LuRh in Pm-3m | r²SCAN | plasma energy: 4.98 eV | Fermi-surface rms average of vF: 7.30 ×10⁵ m/s | electrical resistivity times electron MFP: 15.0 ×10⁻¹⁶ Ω m²
Hf2Zr6Pd3Ag in P4/mmm | r²SCAN | plasma energy: 3.78 eV | Fermi-surface rms average of vF: 4.46 ×10⁵ m/s | electrical resistivity times electron MFP: 16.8 ×10⁻¹⁶ Ω m² | smallest intraband plasma frequency: 2.66 eV | maximum Drude plasma frequency: 4.23 eV | ρ × λ (best axis): 13.3 ×10⁻¹⁶ Ω m²
TlCrTe2 in P-3m1 | r2SCAN+rVV10 | plasma energy: 1.53 eV | Fermi-surface rms average of vF: 4.15 ×10⁵ m/s | electrical resistivity times electron MFP: 98.0 ×10⁻¹⁶ Ω m² | smallest intraband plasma frequency: 1.31 eV | maximum Drude plasma frequency: 1.64 eV | ρ × λ (best axis): 79.1 ×10⁻¹⁶ Ω m²
CaReN2 in P4/mmm | r²SCAN | plasma energy: 6.67 eV | Fermi-surface rms average of vF: 9.10 ×10⁵ m/s | electrical resistivity times electron MFP: 10.1 ×10⁻¹⁶ Ω m² | smallest intraband plasma frequency: 4.65 eV | maximum Drude plasma frequency: 7.48 eV | ρ × λ (best axis): 7.99 ×10⁻¹⁶ Ω m²
PdAgZn2 in Fm-3m | r²SCAN | plasma energy: 9.01 eV | Fermi-surface rms average of vF: 12.5 ×10⁵ m/s | electrical resistivity times electron MFP: 7.63 ×10⁻¹⁶ Ω m²
NbRh4Pt2 in P1 | r²SCAN | plasma energy: 2.48 eV | Fermi-surface rms average of vF: 1.72 ×10⁵ m/s | electrical resistivity times electron MFP: 15.7 ×10⁻¹⁶ Ω m² | smallest intraband plasma frequency: 2.26 eV | maximum Drude plasma frequency: 2.69 eV | ρ × λ (best axis): 13.6 ×10⁻¹⁶ Ω m²
NbMoCr4 in F-43m | r²SCAN | plasma energy: 3.63 eV | Fermi-surface rms average of vF: 2.49 ×10⁵ m/s | electrical resistivity times electron MFP: 10.3 ×10⁻¹⁶ Ω m² | spin polarization of the current: -11 %
Zr3FeGa3Ge2 in P-62m | r²SCAN | plasma energy: 2.43 eV | Fermi-surface rms average of vF: 2.62 ×10⁵ m/s | electrical resistivity times electron MFP: 23.8 ×10⁻¹⁶ Ω m² | smallest intraband plasma frequency: 2.27 eV | maximum Drude plasma frequency: 2.50 eV | ρ × λ (best axis): 22.8 ×10⁻¹⁶ Ω m²
SrCu2SiP in I4mm | r²SCAN | plasma energy: 4.52 eV | Fermi-surface rms average of vF: 7.67 ×10⁵ m/s | electrical resistivity times electron MFP: 18.9 ×10⁻¹⁶ Ω m² | smallest intraband plasma frequency: 4.11 eV | maximum Drude plasma frequency: 4.72 eV | ρ × λ (best axis): 18.1 ×10⁻¹⁶ Ω m²
La2AgZn4Si3 in P-4m2 | r²SCAN | plasma energy: 2.82 eV | Fermi-surface rms average of vF: 4.74 ×10⁵ m/s | electrical resistivity times electron MFP: 34.2 ×10⁻¹⁶ Ω m² | smallest intraband plasma frequency: 1.41 eV | maximum Drude plasma frequency: 3.30 eV | ρ × λ (best axis): 26.3 ×10⁻¹⁶ Ω m²
Nb12ZnAl3 in Pmmm | r²SCAN | plasma energy: 3.49 eV | Fermi-surface rms average of vF: 2.53 ×10⁵ m/s | electrical resistivity times electron MFP: 11.2 ×10⁻¹⁶ Ω m² | smallest intraband plasma frequency: 3.45 eV | maximum Drude plasma frequency: 3.57 eV | ρ × λ (best axis): 11.0 ×10⁻¹⁶ Ω m²
ZnIn2Ga2 in P4/mbm | r²SCAN | plasma energy: 7.99 eV | Fermi-surface rms average of vF: 12.1 ×10⁵ m/s | electrical resistivity times electron MFP: 9.76 ×10⁻¹⁶ Ω m² | smallest intraband plasma frequency: 7.77 eV | maximum Drude plasma frequency: 8.42 eV | ρ × λ (best axis): 9.18 ×10⁻¹⁶ Ω m²
Sc6FeCu5 in Immm | r²SCAN | plasma energy: 3.45 eV | Fermi-surface rms average of vF: 3.06 ×10⁵ m/s | electrical resistivity times electron MFP: 13.9 ×10⁻¹⁶ Ω m² | smallest intraband plasma frequency: 3.13 eV | maximum Drude plasma frequency: 3.93 eV | ρ × λ (best axis): 11.5 ×10⁻¹⁶ Ω m²
Zr2Co3Si in P63/mmc | r²SCAN | plasma energy: 3.18 eV | Fermi-surface rms average of vF: 2.68 ×10⁵ m/s | electrical resistivity times electron MFP: 13.9 ×10⁻¹⁶ Ω m² | smallest intraband plasma frequency: 2.59 eV | maximum Drude plasma frequency: 4.10 eV | ρ × λ (best axis): 8.42 ×10⁻¹⁶ Ω m²
SrAg10Al2 in Fmmm | r²SCAN | plasma energy: 5.10 eV | Fermi-surface rms average of vF: 8.25 ×10⁵ m/s | electrical resistivity times electron MFP: 16.3 ×10⁻¹⁶ Ω m² | smallest intraband plasma frequency: 4.75 eV | maximum Drude plasma frequency: 5.30 eV | ρ × λ (best axis): 15.2 ×10⁻¹⁶ Ω m²
Ba4PbTeBr2 in P2/m | r2SCAN+rVV10 | plasma energy: 0.83 eV | Fermi-surface rms average of vF: 2.33 ×10⁵ m/s | electrical resistivity times electron MFP: 183 ×10⁻¹⁶ Ω m² | smallest intraband plasma frequency: 0.69 eV | maximum Drude plasma frequency: 1.01 eV | ρ × λ (best axis): 116 ×10⁻¹⁶ Ω m²